First-principles data

DFT (r2SCAN) predicts that Ba2SrPbSe4 (P2/m) has a min. Ba–1NN distance of 3.277 Å and a distance from Ba to its farthest first-shell neighbor of 3.280 Å.

DFT (r2SCAN) gives Ruddlesden-Popper Ba2ZrO4 (+2% uniaxial strain along [100]) (remark: doubtful: two programs disagree under PBEsol) a min. Ba–1NN distance of 2.617 Å.

DFT (r2SCAN) predicts that rhombohedral BaTiO3 (+3% biaxial strain in the (10-10) plane) (remark: doubtful: two programs disagree under PBEsol) has a min. Ba–1NN distance of 2.785 Å.